Q: What does LDA give for In5N2As2Sb (space group R3m)?
A: The V/N is 23.3 Å^3/atom.